Computed values

Within r²SCAN, GaAl2NAs2 in Cm is found to have a DOS within ~0.4 eV of EF of 0.080 states/eV per atom.